PET-OMat-S (machine-learned potential) gives RbBa2TaO5 (Immm) (remark: without LO-TO splitting) a highest zone-center phonon frequency of 650 cm⁻¹.

PBEsol gives MgZn3Te4 (P3m1) (remark: without LO-TO splitting) a highest zone-center phonon frequency of 281 cm⁻¹.

r²SCAN+D3(BJ) gives bismuthinite (Bi2S3) (under biaxial strain of -0.75% in the (100) plane) (remark: without LO-TO splitting) a highest zone-center phonon frequency of 307 cm⁻¹.

EAM (force field) gives Ta2PtCu3 (R-3m) (remark: without LO-TO splitting) a highest zone-center phonon frequency of 348 cm⁻¹.

PET-OMat-S (machine-learned potential) gives TiNbMn2 (P4/mmm) (remark: without LO-TO splitting) a highest zone-center phonon frequency of 318 cm⁻¹.

r²SCAN+D3(BJ) predicts that I8BrCl3 (P1) (-2.25% (100) biaxial strain, out-of-plane dimension fixed) (remark: without LO-TO splitting) has a highest zone-center phonon frequency of 315 cm⁻¹.

MACE-MPA-0 (machine-learned potential) predicts that Ta2PdAu3 (P4mm) (remark: without LO-TO splitting) has a highest zone-center phonon frequency of 171 cm⁻¹.

PBEsol predicts that Ag3NbS2TeSe (Cm) (under biaxial strain of -1% in the (001) plane) (remark: without LO-TO splitting) has a highest zone-center phonon frequency of 387 cm⁻¹.

PBEsol predicts that ordered AlP0.8As0.2 (I-4) (under an applied pressure of 1.5 GPa) (remark: without LO-TO splitting) has a highest zone-center phonon frequency of 441 cm⁻¹.

PBEsol predicts that MoRe8 (I4/mmm) (remark: without LO-TO splitting) has a highest zone-center phonon frequency of 211 cm⁻¹.

PBEsol gives LuFCl2 (C2/c) (remark: without LO-TO splitting) a highest zone-center phonon frequency of 479 cm⁻¹.

PBEsol gives Ti4In2CO (P-3m1) (remark: without LO-TO splitting) a highest zone-center phonon frequency of 656 cm⁻¹.